Simulation summary

crystal; symmetry; system; method; remark; result; experiment
Y2CrMoCSi2; Cm; (010) surface, 3.7 Å film; DFT-PBEsol; -; WF 3.7 eV; -
MnNi6Zn; P4/mmm, no. 123; neutral Ni-on-Mn antisite (Ni_Mn), 32-atom supercell; DFT-r2SCAN; -; "density of states N(E) averaged over approximately E_F ± 0.4 eV 0.775 states/eV per atom; spin polarization ratio near the Fermi energy -52.38 %; cell spin magnetic moment 24.82 μ_B; maximum site-projected spin moment 3.588 μ_B"; -
Al2La2Se; R-3m, no. 166; (10-11) surface plane, 14.9 Å thin film; DFT-HSE06; -; density of states N(E) averaged over approximately E_F ± 0.2 eV 0.406 states/eV per atom; -
MoIn2SbO8; Cmmm; neutral O vacancy (next to 2 In and 1 Sb), 24-atom cell, from the pure elements; DFT-HSE06; not the ground state; defect formation energy 3.3 eV; -
AlCo3Ti2; Cmmm, no. 65; (100) surface plane, 8.2 Å thin film; DFT-r2SCAN; doubtful; "density of states N(E) averaged over approximately E_F ± 0.2 eV 0.481 states/eV per atom; spin polarization ratio near the Fermi energy -1.88 %; maximum site-projected spin moment 1.296 μ_B"; -
Co2AgAl; P-6m2; -; PET-OMat-S (machine-learned potential); -; incompressibility 129 GPa; -
Ga2O3; Pbcn, no. 60; (100) surface plane, 7.4 Å thin film; GW (G0W0 from r2SCAN); -; theoretical E_g (direct) 5.150 eV; bulk Ga2O3 (β, C2/m): smallest direct gap 4.9 eV (ARPES)
Pt2Si; I4/mmm, no. 139; Cu substitutional on Si (Cu_Si), substitution level 1/8; r2SCAN-L; doubtful: it includes the strain energy of another functional's geometry; substitution energy 1.3 eV; -
Y2Rh3Ge; R-3m; Ga substituting for Ge, 1 in 4; DFT-r2SCAN; -; density of states N(E) averaged over approximately E_F ± 0.4 eV 0.512 states/eV per atom; -
ZrNbMoIr; F-43m; -; vdW-DF3-opt2; -; Poisson's ratio (Voigt–Reuss–Hill average) 0.310; -
rammelsbergite (As2Ni); Pnnm, no. 58; (100) surface plane, 7.1 Å thin film; DFT-r2SCAN; -; surface energy per unit area 1.4 J m-2; -
Cu4CoSi2S7; C2; -; r2SCAN+rVV10; not the ground state; net magnetic moment μ 0.2 μ_B/atom; -
SnSiO4; Cmmm; Ti substituting for Sn, 1 in 4; DFT-HSE06; -; "theoretical largest eigenvalue gap in the neighborhood of the Fermi level 3.955 eV; theoretical E_gap (HOMO-LUMO) 3.955 eV"; -
Hg2S3Te2Zn3; Cm, no. 8; -; DFT-HSE06; -; volume 26 Å3/atom; -
La5Ni2Sb; Fmmm, no. 69; -; SOGGA; -; density of states N(E) averaged over approximately E_F ± 0.4 eV 1.249 states/eV per atom; -
Ti2Ni3Cu3; R32; neutral B interstitial, 32-atom cell, from the pure elements; DFT-HSE06; doubtful: it includes the strain energy of another functional's geometry; defect formation energy 1.0 eV; -
AsClTe; P3m1, no. 156; 2D slab, N = 2 layers; GLLB-SC; -; average electron effective mass 0.21 m_0; -
Cu2Sb3; R-3c; -; DFT (LDA); -; density of states N(E) averaged over approximately E_F ± 0.2 eV 0.348 states/eV per atom; -
Zr3W3Al2C4; P3m1; neutral Al vacancy (next to 6 Al, 3 W and 3 Zr), 48-atom cell, from the pure elements; DFT-r2SCAN; -; defect formation energy 3.3 eV; -
Al5Mg7Sr; Cm, no. 8; neutral He interstitial (He_i), 26-atom supercell; r2SCAN+SOC; -; density of states N(E) averaged over approximately E_F ± 0.4 eV 0.361 states/eV per atom; -
Al3Ge2MnY3; P-62m, no. 189; neutral vacant Al site (Va_Al), 27-atom simulation cell, with respect to the elemental phases; DFT-r2SCAN; not the ground state; defect formation energy 1.7 eV; -
Co2Mn4Pt3; C2/m, no. 12; -; DFT-PBEsol; -; net magnetic moment μ 1.7 μ_B/atom; -
kesterite-type Cu2S4SnZn; -; -; DFT-HSE06; -; "theoretical largest eigenvalue gap in the neighborhood of the Fermi level 1.352 eV; theoretical E_gap (HOMO-LUMO) 1.352 eV"; -
Al2CrFeMg2O8; Imm2, no. 44; -; DFT-r2SCAN; not the ground state; net magnetic moment μ 0.6 μ_B/atom; -